Simulation summary

[PBEsol on HSE06 geometries] monoclinic HfO2 (space group P21/c, no. 14), tungsten in an interstitial position (W(i)), spin-1/2 center with charge +3 and roughly C1 symmetry: spin population summed over all Hf atoms = 0.14 electrons, spin population summed over all O atoms = 0.32 electrons, spin population summed over all W atoms = 0.54 electrons